We ran EV93 on PdAs2 (C2/c, No. 15) and found that its harmonic mean of the directional hole effective masses is 0.246 m0.

We ran WC on LaScZn2 (P4/mmm, No. 123) and found that its density of states within about 0.2 eV of the Fermi energy is 1.039 states/eV per atom, its mean Fermi velocity ⟨vF⟩ is 2.737 10⁵ m/s, its isotropically averaged Drude plasma energy is 3.929 eV, its bare in-plane plasma frequency ωp,ab is 4.194 eV, its c-axis unscreened plasma energy is 3.335 eV and its product of resistivity and electron mean free path, averaged over directions is 12.19 10⁻¹⁶ Ω m².

When BeZn3SeTe3 (Amm2, No. 38) is calculated with DFT-PBEsol, the average electron effective mass is 0.12 m0.

When D022 VNi3 (I4/mmm, No. 139) (biaxially strained by +1.5% in the (001) plane, cell otherwise fixed) is calculated with DFT-PBEsol (remark: without LO-TO splitting), the highest Γ-point phonon frequency is 259 cm^-1.

When Ta4As3P5 (P1) is calculated with M06-SX (remark: doubtful: it includes the strain energy of another functional's geometry), the alloy formation enthalpy from the C2/m parent compounds TaAs2 and TaP2 is 9.460 meV atom⁻¹.

When ScLaCuGa (F-43m) is calculated with MS-B86bl, the density of states within about 0.2 eV of the Fermi energy is 0.887 states/eV per atom and the mean Fermi velocity ⟨vF⟩ is 2.413 10⁵ m/s.

We ran DFT-PBEsol on ZrCuSn (P-6m2, No. 187) (lattice fixed to that of ZrCuGa) and found that its ρ(300 K) is 96.1 μΩ cm.

We ran optB88-vdW on Y4AsBiSb2 (Cmmm, No. 65) ((001)-plane biaxial strain: -1.2%) and found that its density of states within about 0.2 eV of the Fermi energy is 0.147 states/eV per atom, its energy difference ΔE with respect to the unstrained lattice is 3.371 meV atom⁻¹ and its average in-plane stress (tensile positive) is -1.573 GPa.

When TiNbN2 (Pmm2, No. 25) is calculated with RPA@r2SCAN, the ΔEf is -1.29 eV per atom.

We ran r2SCAN+rVV10 on Ni2Co3Pd (P-6m2, No. 187) ((11-20)-plane biaxial strain: -1.5%) and found that its density of states within about 0.2 eV of the Fermi energy is 0.898 states/eV per atom, its spin polarization near the Fermi level is -69.08 %, its maximum site-projected spin moment is 2.027 μB, its energy difference ΔE with respect to the unstrained lattice is 5.148 meV atom⁻¹ and its average in-plane stress (tensile positive) is -4.888 GPa.

We ran DFT-r2SCAN on LiScC (F-43m) (+2% uniaxial strain along [111]) and found that its volume per atom is 12.6 Å³ per atom.

When Ti3NbNi2 (Fmm2, No. 42) is calculated with DFT-PBEsol, the volume per atom is 14.5 Å³ per atom.

We ran DFT-r2SCAN on Ba2Ni3Ga (Pmm2, No. 25) and found that its ΔEf is -0.04 eV per atom.

When MnCoNiIn (F-43m, No. 216) is calculated with SCAN (remark: doubtful: it includes the strain energy of another functional's geometry), the ΔEf is -0.20 eV per atom.

When Au5Cu (P-3m1, No. 164) is calculated with optB88-vdW, the density of states within about 0.2 eV of the Fermi energy is 0.295 states/eV per atom.

When Ti4GaSi (I422, No. 97) is calculated with DFT-PBEsol, the bulk modulus B0 is 136 GPa.

When Au2Al (C2/m, No. 12) is calculated with DFT-r2SCAN, the minimum optical phonon frequency ω_min at the Γ point (imaginary modes negative) is 47.82 cm^-1.

We ran DFT-HSE06 on Na3Ag3Sb2 (R-3m) (-1% uniaxial strain along [0001]) (remark: without LO-TO splitting) and found that its highest Γ-point phonon frequency is 216 cm^-1.

We ran vdW-DF-cx on IrSi2 (Pnnm, No. 58) (remark: doubtful: it includes the strain energy of another functional's geometry) and found that its ΔEf is -0.41 eV per atom.

When TiCrMo (Imma, No. 74) is calculated with DFT-r2SCAN, the minimum optical phonon frequency ω_min at the Γ point (imaginary modes negative) is 168.1 cm^-1.

We ran DFT-HSE06 on Cu2CdSiS2Te2 (C2, No. 5) ([001] axis strained uniaxially by -2%) and found that its minimum optical phonon frequency ω_min at the Γ point (imaginary modes negative) is 52.69 cm^-1.

We ran DFT-PBEsol on monoclinic BaCO3 and found that its Voigt–Reuss–Hill shear modulus is 21.65 GPa, its Young's modulus (Voigt–Reuss–Hill average) is 57.10 GPa, its VRH Poisson's ratio is 0.319, its longitudinal sound speed in the polycrystalline material is 4.364 km s⁻¹ and its S-wave velocity of the polycrystalline material is 2.251 km s⁻¹.

When TiNb2Ta2N5 (P3m1) (on the lattice of TiNb2Mo2N5) is calculated with DFT-r2SCAN, the ρ(300 K) is 41.3 μΩ cm.

When La4SnS3 (I4/mmm, No. 139) is calculated with r2SCAN+D3(BJ), the ΔEf is -2.09 eV per atom.